Simulation summary

Task: estimate the GGA-PBE result for Hf replacing Bi (Hf_Bi) in bismuth oxyselenide (Bi₂O₂Se) in I4/mmm, #139 (1 in every 10 substituted) (remark: doubtful).
Answer: ΔE_sub -3.73 eV

Task: estimate the DFT-LDA result for As replacing Se (As_Se) (site 2 of 4) in ordered Hf₀.₇₅Zr₀.₂₅Se₂ in P2/m, #10 (1 in every 16 substituted) (remark: doubtful: it includes the strain energy of another functional's geometry).
Answer: ΔE_sub 1.87 eV

Task: estimate the PET-OMat-S (machine-learned potential) result for Sn substituting for As in Ga3AsSb2 in I-4m2 (1 in 5).
Answer: ΔE_sub 0.71 eV

Task: estimate the GGA-PBE result for N replacing O (N_O) (2-fold site) in BiNbO₈Si₂ in I4̄m2, #119 (1 in every 24 substituted) (remark: doubtful: it includes the strain energy of another functional's geometry).
Answer: ΔE_sub 4.06 eV